Computed values

With r2SCAN, we obtain for MnNiCuS4 (space group Imma) a field gradient Vzz (Cu) of -0.73 ×10²¹ V/m², a field gradient's asymmetry (Cu) of 0.70, a quadrupole coupling size (Cu) of 3.90 MHz, a highest NQR line (Cu) of 2.10 MHz, a field gradient Vzz (Ni) of 2.16 ×10²¹ V/m² and a field gradient's asymmetry (Ni) of 0.70.
Calculations on Pd8BiTe2 (space group Cm) with r2SCAN yield a field gradient Vzz (Bi) of -33.1 ×10²¹ V/m², a field gradient's asymmetry (Bi) of 0.90, a quadrupole coupling size (Bi) of 337 MHz, a highest NQR line (Bi) of 52.3 MHz, a field gradient Vzz (Te) of 8.33 ×10²¹ V/m² and a field gradient's asymmetry (Te) of 0.73.
Calculations on La3MnGa3 (space group C2/m) with r2SCAN yield a field gradient Vzz (Mn) of -0.94 ×10²¹ V/m², a field gradient's asymmetry (Mn) of 0.37, a quadrupole coupling size (Mn) of 7.53 MHz and a highest NQR line (Mn) of 2.20 MHz.
With r²SCAN+rVV10, we obtain for SnHgBaS4 (space group Ama2) a field gradient Vzz (Ba) of 5.08 ×10²¹ V/m², a field gradient's asymmetry (Ba) of 0.90, a quadrupole coupling size (Ba) of 29.0 MHz, a highest NQR line (Ba) of 16.4 MHz, a field gradient Vzz (Sn) of -8.66 ×10²¹ V/m² and a field gradient's asymmetry (Sn) of 0.40.
With r²SCAN+rVV10, we obtain for C5H8BrIN2OS (space group P-1) a field gradient Vzz (O) of -13.7 ×10²¹ V/m², a field gradient's asymmetry (O) of 0.22, a quadrupole coupling size (O) of 8.47 MHz, a highest NQR line (O) of 2.52 MHz, a field gradient Vzz (S) of 17.2 ×10²¹ V/m² and a field gradient's asymmetry (S) of 0.79.
Calculations on KGeON (space group Pca2_1) with r2SCAN yield a field gradient Vzz (K) of 1.33 ×10²¹ V/m², a field gradient's asymmetry (K) of 0.92, a quadrupole coupling size (K) of 1.95 MHz, a highest NQR line (K) of 1.10 MHz, a field gradient Vzz (Ge) of -6.00 ×10²¹ V/m² and a field gradient's asymmetry (Ge) of 0.40.
Calculations on Gd(IO3)3 (space group P21/c) with r2SCAN yield a field gradient Vzz (Gd) of -9.83 ×10²¹ V/m², a field gradient's asymmetry (Gd) of 0.93, a quadrupole coupling size (Gd) of 302 MHz and a highest NQR line (Gd) of 172 MHz.
With r2SCAN, we obtain for Ta4C2AsP (space group P-6m2) a field gradient Vzz (P) of -0.59 ×10²¹ V/m² and a field gradient's asymmetry (P) of 0.00.
With r2SCAN, we obtain for YGe (space group Cmcm) a field gradient Vzz (Ge) of -11.2 ×10²¹ V/m², a field gradient's asymmetry (Ge) of 0.31, a quadrupole coupling size (Ge) of 53.0 MHz and a highest NQR line (Ge) of 8.77 MHz.
With r2SCAN, we obtain for In4Sr3Ba2 (space group P-3m1) a field gradient Vzz (Ba) of -0.40 ×10²¹ V/m², a field gradient's asymmetry (Ba) of 0.00, a quadrupole coupling size (Ba) of 2.26 MHz and a highest NQR line (Ba) of 1.13 MHz.
Calculations on TaTi3O8 (space group P2) with r²SCAN+U yield a field gradient Vzz (Ta) of 16.9 ×10²¹ V/m², a field gradient's asymmetry (Ta) of 0.73, a quadrupole coupling size (Ta) of 1299 MHz and a highest NQR line (Ta) of 262 MHz.
Calculations on NiPb2Rb3F9 (space group P-3m1) with r²SCAN+U yield a field gradient Vzz (Pb) of -1.51 ×10²¹ V/m², a field gradient's asymmetry (Pb) of 0.03, a field gradient Vzz (Ni) of -0.007 ×10²¹ V/m², a field gradient's asymmetry (Ni) of 0.12, a quadrupole coupling size (Ni) of 0.027 MHz and a highest NQR line (Ni) of 0.013 MHz.